Computed values

Formula  Case  Functional  Remark  Energy of the transition state relative to the gas-phase reactant [eV]
adsorbed SiH4 → adsorbed SiH3 + adsorbed H on Ru(0001) bearing 3.1 Me-amd ligands per nm²  1.59 nm² cell, Me-amd: N,N'-dimethylacetamidinate  r²SCAN+rVV10//rev-vdW-DF2  the same calculation in rev-vdW-DF2 missed its lab check on clean surfaces' barriers; any barrier to entering the layer is left out  -2.29
scission of surface-bound Mo(PF3)6 into surface-bound Mo(PF3)5 and PF3 on Mo(110) predosed with H to 4.6 atoms/nm²  slab area 1.75 × 10⁻¹⁴ cm² per cell  rev-vdW-DF2  this method missed its lab check on clean surfaces' barriers; any barrier to entering the layer is left out; only an estimate, as no saddle converged  -0.41